We ran r²SCAN on r²SCAN+rVV10 geometries on 2H-MoSe₂ (P63/mmc) containing 2.0×10²¹ cm⁻³ substitutional I_Se defects (6.25% of Se sites) (non-SOC calculation, bulk layered phase, ordered array of charge-neutral dopants, undoped lattice constants from r2SCAN+rVV10) (remark: not checked against measurements; the sampled k-points may miss some valleys) and found that its Fermi energy measured from the bottom of the conduction band in the dopant-free host with as many added electrons and a uniform neutralizing background is 0.240 eV.
We ran LAK on r²SCAN geometries on GaN:Cl (P63mc, [Cl] = 1.2×10²¹ cm⁻³, 2.78% of N sites) (periodic charge-neutral doping, pristine r2SCAN lattice constants, SOC not included) (remark: not checked against measurements) and found that its Fermi energy measured from the bottom of the conduction band in the dopant-free host with as many added electrons and a uniform neutralizing background is 1.775 eV.
When GaN:Hf (P63mc, [Hf] = 2.7×10²¹ cm⁻³, 6.25% of Ga sites) (periodic charge-neutral doping, pristine r2SCAN lattice constants, SOC not included) is calculated with TASK on r²SCAN geometries (remark: not checked against measurements), the rigid-band Fermi level above the CBM of the pristine host at the same electron density is 1.897 eV and the N(E_F) of the undoped host with rigid bands filled to the same electron concentration is 3.5e+21 per eV per cm³.
We ran DFT-r2SCAN on Zn₂SnO₄ (P₄₁₂₂) with substitutional H_O on 1.56% of O sites, 7.7×10²⁰ /cm³ (periodic dopant array (neutral), site among 3 Zn and 1 Sn, lattice not relaxed for doping (undoped r2SCAN), site symmetry 1, without SOC) (remark: not checked against measurements) and found that its rigid-band Fermi level above the CBM of the pristine host at the same electron density is 0.966 eV and its N(E_F) of the undoped host with rigid bands filled to the same electron concentration is 1.5e+21 per eV per cm³.